Computed values

Formula & System & Method & Result \\
\hline
third transition state in the aqueous cleavage of the Si-Si bond of SiF3-SiF3 (a cluster model of silicon) by HF2⁻ & 3 further explicit waters, etchant at 1 mol/L, associative path; at this point: Si-Si breaks & B3LYP-D4/C-PCM & Si(central)–Si(leaving) bond length 3.810 Å; modulus of the imaginary frequency ω$_{i}$ 44 cm-1 \\
the first intermediate in the aqueous cleavage of the Si-Si bond of SiH(OH)-SiH2 in the ring SiH(OH)(SiH2)5 (a cluster model of amorphous silicon) by HF2⁻ & 3 further explicit waters, etchant at 1 mol/L, associative path; at this point: adduct & B3LYP-D4/C-PCM & Si(central)–Si(leaving) bond length 2.355 Å; d(Si–F) of the new bond 1.920 Å; ∠(new ligand–central atom–leaving group) 87 ° \\
the first transition state in the aqueous oxidation of the Si-Si bond of Si(OH)-Si at a corner of a ten-atom cage cut from silicon and capped with H, as on a (111) face (a cluster model of silicon) by H2SO5 & 3 further explicit waters, etchant at 1 mol/L, its parts already together, multistep oxidation; at this point: Si-O forms and 2 H transfers & B3LYP-D4/C-PCM & Si(central)–Si(leaving) bond length 2.361 Å; modulus of the imaginary frequency ω$_{i}$ 159 cm-1; internuclear distance of the nascent Si–O bond 2.107 Å; angle between the forming bond and the leaving-group bond 82 ° \\
intermediate in the aqueous cleavage of the Si-Si bond of SiH(SiH3)2-SiH3 (a cluster model of silicon) by F⁻ & 6 further explicit waters, etchant at 1 mol/L, direct path with no adduct; at this point: with the bond broken and a new group on the center & B3LYP-D4/C-PCM & Si(central)–Si(leaving) bond length 6.165 Å; d(Si–F) of the new bond 1.680 Å; ∠(new ligand–central atom–leaving group) 138 ° \\
third intermediate in the aqueous cleavage of the Si-Si bond of Si(SiH3)F2-SiH3 (a cluster model of silicon) by HF2⁻ & 6 further explicit waters, etchant at 1 mol/L, associative path; at this point: with the bond broken and a new group on the center & B3LYP-D4/C-PCM & Si(central)–Si(leaving) bond length 4.425 Å \\
first intermediate in the aqueous cleavage of the Si-Si bond of Si(SiH3)3-SiH3 (a cluster model of silicon) by water (helped by NH3) & 3 further explicit waters, etchant at 1 mol/L, associative path; at this point: adduct & B3LYP-D4/C-PCM & Si(central)–Si(leaving) bond length 2.344 Å; d(Si–O) of the new bond 1.890 Å; ∠(new ligand–central atom–leaving group) 92 ° \\
second intermediate in the aqueous cleavage of the Si-Si bond of SiF3-Si(SiH3)2GeH3 (a cluster model of SiGe) by OH⁻ & 3 further explicit waters, etchant at 1 mol/L, associative path; at this point: adduct & B3LYP-D4/C-PCM & Si(central)–Si(leaving) bond length 2.422 Å \\
second transition state in the aqueous oxidation of the Si-Si bond of SiHF-Si on an edge of a ten-atom cage cut from silicon and capped with H, as on a (100) face (a cluster model of silicon) by H2O2 with F⁻ & 3 further explicit waters, etchant at 1 mol/L, its parts already together, multistep oxidation; at this point: 2 H transfers & B3LYP-D4/C-PCM & Si(central)–Si(leaving) bond length 2.363 Å; modulus of the imaginary frequency ω$_{i}$ 762 cm-1 \\